First-principles data

tetragonal Be$_{12}$Fe [I4/mmm, #139] by DFT (PBE) => density 2.584 g/cm³, mean distance to the nearest neighbour 2.133 Å, lattice constant a 7.169 Å, lattice constant c 4.101 Å, mean distance from the Fe site to its 20 nearest neighbours 2.606 Å [measured: density 2.446 g/cm³ (X-ray density), a = 7.253, c = 4.232 Å (ThMn12 type)]
rhombohedral CrMoCSi [R3m, #160] by r2SCAN meta-GGA => density 6.662 g/cm³, mean distance to the nearest neighbour 2.151 Å, lattice constant a 2.921 Å, mean distance from the Cr site to its 3 nearest neighbours 1.954 Å
rhombohedral TaSiC$_{2}$ [R3m, #160] by DFT (PBEsol) => density 7.966 g/cm³, mean distance to the nearest neighbour 1.955 Å, lattice constant a 3.188 Å, lattice constant c 16.56 Å, mean distance from the Ta site to its 4 nearest neighbours 2.070 Å
rhombohedral ordered Mg$_{0.4}$Zn$_{0.6}$Se [R3m, #160] by DFT (PBE) => density 4.258 g/cm³, mean distance to the nearest neighbour 2.506 Å, lattice constant a 4.125 Å, lattice constant c 50.77 Å, mean distance from the Se site to its 4 nearest neighbours 2.531 Å
hexagonal K$_{3}$Cl$_{2}$Br [P-6m2, #187], ordered P-6m2 structure with 25% unlike-atom pairs by DFT (PBE) => density 2.192 g/cm³, mean distance to the nearest neighbour 3.221 Å, lattice constant a 4.442 Å, lattice constant c 23.77 Å
trigonal ordered YGa$_{0.5}$Al$_{0.5}$N$_{2}$ [P3m1, #156] by DFT (PBEsol) => density 4.802 g/cm³, mean distance to the nearest neighbour 2.021 Å, lattice constant a 3.447 Å, lattice constant c 22.22 Å, mean distance from the Y site to its 4 nearest neighbours 2.193 Å
hexagonal InSn [P6$_{3}$/mmc, #194] by DFT (PBEsol) => density 6.862 g/cm³, mean distance to the nearest neighbour 3.053 Å, lattice constant a 4.464 Å, lattice constant c 6.551 Å, shortest distance from Sn to another atom 3.053 Å
cubic ZnAl$_{2}$S$_{4}$ [Fd-3m, #227], uniaxially strained by +1.6% along [110] by DFT (PBE) => density 3.177 g/cm³, mean distance to the nearest neighbour 2.377 Å, shortest distance from Al to its first shell of neighbours 2.419 Å, longest distance from Al to its first shell of neighbours 2.445 Å, mean transverse strain -0.421 % [measured: unstrained ZnAl2S4 (spinel, Fd-3m): density 3.306 g/cm³ (X-ray density)]
orthorhombic Pb$_{3}$SeO$_{6}$ [Cmcm, #63] by r2SCAN+rVV10 => density 7.090 g/cm³, mean distance to the nearest neighbour 1.961 Å, lattice constant a 10.51 Å, lattice constant b 12.06 Å, lattice constant c 5.884 Å, mean distance from the Se site to its 4 nearest neighbours 1.647 Å
Cs3Sb [P63/mmc] by r2SCAN meta-GGA => density 3.839 g/cm³, mean distance to the nearest neighbour 3.877 Å, lattice constant a 6.645 Å, lattice constant c 11.77 Å, mean distance from the Cs site to its first shell of neighbours 4.213 Å [measured: Cs3Sb (cubic, Fm-3m): density 4.4 g/cm³]
rhombohedral InTe [R3m, #160] by PBE+D3(BJ) => density 5.721 g/cm³, mean distance to the nearest neighbour 2.825 Å, lattice constant a 4.324 Å, lattice constant c 26.07 Å, shortest distance from In to another atom 2.789 Å [measured: InTe (tetragonal, I4/mcm): density 6.29 g/cm³]
hexagonal MgO [P6$_{3}$/mmc, #194] by DFT (PBEsol) => density 1.868 g/cm³, mean distance to the nearest neighbour 1.894 Å, lattice constant a 3.280 Å, shortest distance from Mg to another atom 1.894 Å [measured: MgO (Fm-3m): density 3.584 g/cm³ (X-ray diffraction)]
trigonal MoSSe [P3m1, #156] by rev-vdW-DF2 => density 6.069 g/cm³, mean distance to the nearest neighbour 2.468 Å, lattice constant a 3.226 Å, lattice constant c 6.284 Å, mean distance from the Mo site to its 6 nearest neighbours 2.494 Å
cubic BaSrHfSnO$_{6}$ [F-43m, #216] by r2SCAN meta-GGA => density 7.334 g/cm³, mean distance to the nearest neighbour 2.227 Å, lattice constant a 8.242 Å, mean distance from the Sn site to its 6 nearest neighbours 2.054 Å
In2B2SbAs2P [Pmm2] by DFT (PBE) => density 5.357 g/cm³, mean distance to the nearest neighbour 2.297 Å, lattice constant a 3.834 Å, lattice constant b 7.627 Å, lattice constant c 5.871 Å, mean distance from the B site to its 4 nearest neighbours 2.225 Å
Cs2MnF6 [Fm-3m] by DFT (PBEsol) => density 4.113 g/cm³, mean distance to the nearest neighbour 2.122 Å, lattice constant a 8.888 Å, mean distance from the Cs site to its 12 nearest neighbours 3.168 Å [measured: density 4.068 g/cm³ (K2PtCl6 type, X-ray density), a = 8.92 Å (K2PtCl6 type)]